Simulation summary

According to r2SCAN+rVV10, a slab model of the monoclinic HfO2 (-101) surface (P21/c, free-standing, 8 cation layers) (nothing adsorbed on either face) (remark: not checked against measurements) has a layer-resolved ECoN averaged over both slab faces, cation layer 1 from the surface of 5.0, a layer-resolved ECoN averaged over both slab faces, cation layer 2 from the surface of 6.8, a layer-resolved ECoN averaged over both slab faces, cation layer 3 from the surface of 6.7 and a layer-resolved ECoN averaged over both slab faces, cation layer 4 from the surface of 6.8.
At the r2SCAN+rVV10 level, a free-standing (100) film of 6 cation layers cut from antipolar orthorhombic (Pbca) Hf0.5Zr0.5O2 (indexed on a 10.0 × 5.2 × 5.1 Å cell, Hf and Zr in alternate planes, in-plane lattice relaxed, with areas as cut, bare) (remark: not checked against measurements) shows a layer-resolved ECoN averaged over both slab faces, cation layer 1 from the surface of 5.4, a layer-resolved ECoN averaged over both slab faces, cation layer 2 from the surface of 6.8 and a layer-resolved ECoN averaged over both slab faces, cation layer 3 from the surface of 6.9.